Calculated properties

TiMo (Cmmm, No. 65), +3.6% shear, axes [100] and [010] / AM05 / density of states N(E) averaged over approximately EF ± 0.2 eV 1.163 states/eV per atom / ⟨vF⟩ 4.526 10⁵ m/s / energy difference ΔE with respect to the unstrained lattice 3.201 meV atom⁻¹ / shear stress 1.946 GPa
ordered Sc0.875In0.125N (R-3m, No. 166) / PBE (remark: doubtful: the gap is so narrow that the bands may be inverted) / hole eff. mass (directional harmonic avg.) 0.388 m₀
Be4TaCr (P63/mmc, No. 194) / PBE / maximum site-projected spin moment 0.000 Bohr magnetons
ScTeI, freestanding sheet / WC+SOC / theoretical minimum direct band gap 1.435 eV
Fe2PtPd (Cmmm, No. 65), under 6 GPa / PBEsol / longest Fe–neighbour distance in the first coordination sphere 2.657 Å / ΔV/V0 -2.626 %
ordered MoSe0.5S1.5, freestanding sheet, in-plane strain: +0.8%, biaxial / GLLB-SC (remark: doubtful) / hole eff. mass (directional harmonic avg.) 2.386 m₀
AlNbO4 (P-4m2, No. 115) / CHGNet 0.3.0+D3(BJ) (machine-learned potential) / volume per atom 10 Å³ per atom
SnGeSbGaSe5 (P3m1, No. 156) / rVV10 / volume per atom 26 Å³ per atom
InS (R3m) / PBE+D4 / lowest ω_opt(Γ) (< 0 if imaginary) 47.05 cm⁻¹
ordered Sc0.6In0.4N (I4/mmm, No. 139), under biaxial strain of +1% in the (001) plane / MACE-MPA-0+D3(BJ) (machine-learned potential) / volume per atom 12 Å³ per atom
ordered Sc0.75In0.125Al0.125N (Pmmm, No. 47) / PET-OMat-S+D3(BJ) (machine-learned potential) / isotropic shear modulus μ (Hill approximation) 142.4 GPa / Young's modulus (Voigt–Reuss–Hill average) 346.6 GPa / polycrystalline Poisson's ratio ν (Hill average) 0.217 / longitudinal sound velocity vl (polycrystalline) 8.965 km s⁻¹ / vt (polycrystal) 5.391 km s⁻¹ / θD from elastic constants 796.0 K
FeNiB2 (I-4m2, No. 119), under biaxial strain of -2.4% in the (001) plane / PBE / volume per atom 8 Å³ per atom
ordered Ba0.5Sr0.5Pt5 (P6/mmm, No. 191), under biaxial strain of -2% in the (0001) plane / PBE / density of states N(E) averaged over approximately EF ± 0.4 eV 0.717 states/eV per atom / energy difference ΔE with respect to the unstrained lattice 12.04 meV atom⁻¹ / direction-averaged in-plane stress σip (positive for tension) -5.183 GPa
AlB3N4 (Pm, No. 6), under uniaxial strain of +1% in the [100] direction / GLLB-SC / theoretical minimum direct band gap 6.008 eV
MnCoSb4 (P2/m) / PBEsol / net magnetic moment μ 0.3 Bohr magnetons per atom
Al6P2AsSb3 (Pmm2, No. 25) / PBEsol (remark: without LO-TO splitting) / highest-frequency Γ mode without LO–TO splitting 404 cm⁻¹